Simulation summary

- SbS₂ [C2/m, #12]: rVV10 calculated band gap 0.97 eV
- NbAl₅ [Cm, #8]: HSE12 calculated band gap 0.00 eV
- CdHg₂ZnTe₄ [P-4m2, #115], (110)-plane biaxial strain: +2%, cell clamped out of plane: hybrid DFT (HSE06) calculated band gap 0.58 eV
- Rb₃Na₂I₅ [Immm, #71]: M05 calculated band gap 5.39 eV
- Zr₄InAl [P-6m2, #187]: rev-vdW-DF2 calculated band gap 0.00 eV
- VAu5 [P4/mmm]: WC (remark: not the ground state; doubtful) calculated band gap 0.00 eV
- Zr2MoAu [Fm-3m], on the lattice of Ti2MoAu: WC calculated band gap 0.00 eV
- Ga2AlN2P [P3m1], -2% biaxial strain in the (11-20) plane: DFT (LDA) calculated band gap 0.00 eV
- TaCr2C2N [Amm2]: hybrid DFT (HSE06) calculated band gap 0.00 eV
- NiAu₂In₄ [R-3m, #166], in the unit cell of PdAu₂In₄: hybrid DFT (HSE06) calculated band gap 0.00 eV
- In3AlNP3 [Cm]: hybrid DFT (HSE06) calculated band gap 0.18 eV
- Ca₄BiTe₂Br [I4/mmm, #139]: SCAN+rVV10 calculated band gap 1.30 eV
- Hf2SnGeO8 [C222]: hybrid DFT (HSE06) calculated band gap 4.80 eV
- Sc₇GaN₈ [Cmmm, #65]: TM calculated band gap 0.33 eV
- TlSiP [R3m]: hybrid DFT (HSE06) calculated band gap 0.40 eV
- SrZnGaN [P4/nmm]: HISS+SOC calculated band gap 0.00 eV